DFT results

[r²SCAN+rVV10] anatase TiO2(001) hydroxylated to 4.7 terminal OH groups/nm², surface O atom (bonded to Ti, and to Zr of the adsorbate; level with the adsorbate-free surface's top heavy atom) beside reacted Zr(NMe2)4 (turned into C8H26N4Zr (with H2 from the slab, on O)), coverage 0.78 per nm² (remark: the real surface's full reconstruction is left out; other products may be lower): internuclear distance of the oxygen-titanium bond = 1.75 Å, substrate–adsorbate bond distance d(O–Zr) = 2.05 Å
[HSE06] molybdenite (molybdenum disulfide) (space group P63/mmc), complex formed by a titanium substitutional on molybdenum and an oxygen substitutional on sulfur, 2H polytype, at the measured lattice, charge 0, Cs symmetry: length of the defect's O-Ti bond = 1.979 Å